Q: What does HSE06 ΔSCF on r2SCAN+rVV10 geometries give for an O atom (in ClH2OSi; bonded to H and Si; donating an H bond to O) of the adsorbed product of the step O-SiHCl2* + H2O → O-SiHCl(OH)* + HCl (earlier: SiHCl3 binds at O-H and loses Cl as HCl) on amorphous SiO2 bearing 4.1 OH groups per square nanometer (coverage = 0.69/nm2) (remark: its lab check passed, but had no case like this; one small patch, and a learned potential made the glass; the surface is metastable, as it has a lower form; the product may have lower forms)?
A: The binding energy Eb of the oxygen 1s level with respect to the vacuum level of the surface without adsorbates (calibrated to one measured line) is 538.25 eV and the ΔBE(O 1s) vs. the substrate peak is 0.08 eV.

Q: What does HSE06 ΔSCF on r2SCAN+rVV10 geometries give for a surface O atom (bonded to H and Hf, and to Al of the adsorbate; accepting an H bond from O; level with the adsorbate-free surface's top heavy atom) beside intact adsorbed AlMe3 on HfO2(-111) (monoclinic, hydroxylated, 2.3 terminal OH nm⁻² + 2.3 bridging OH nm⁻²) (coverage = 0.76/nm2) (remark: its lab check passed, but had no case like this)?
A: The binding energy Eb of the oxygen 1s level with respect to the vacuum level of the surface without adsorbates (calibrated to one measured line) is 537.32 eV and the ΔBE(O 1s) vs. the substrate peak is 2.12 eV.

Q: What does HSE06 ΔSCF on r2SCAN+rVV10 geometries give for an O atom (bonded to C, and to Al of the surface) of intact adsorbed HCHO on amorphous Al2O3 bearing 7.2 OH groups per square nanometer (coverage = 0.90/nm2) (remark: one small patch, and a learned potential made the glass; the surface is metastable, as it has a lower form; at best metastable, as a reacted form is lower; less sure, as electrons probably drifted into a level that the hole pulls down)?
A: The binding energy Eb of the oxygen 1s level with respect to the vacuum level of the surface without adsorbates (calibrated to one measured line) is 539.36 eV and the ΔBE(O 1s) vs. the substrate peak is 3.37 eV.

Task: estimate the r2SCAN ΔSCF on r2SCAN+rVV10 geometries result for a surface O atom (bonded to Ga, Zn and In, and to Al of the adsorbate; 1.9 Å below the adsorbate-free surface's top heavy atom) beside reacted AlMe3 (split into C2H6Al (on O and Zn) and CH3 (on In)) on clean a-InGaZnO4 slab (coverage = 0.86/nm2) (remark: its lab check passed, but had no case like this; one small patch, and a learned potential made the glass; other products may be lower).
Answer: binding energy Eb of the oxygen 1s level with respect to the vacuum level of the surface without adsorbates (calibrated to one measured line) 536.74 eV, ΔBE(O 1s) vs. the substrate peak 0.70 eV, ΔBE_initial(O 1s) vs. substrate peak 0.42 eV and core-hole screening contribution to the O 1s BE shift relative to the substrate signal 0.28 eV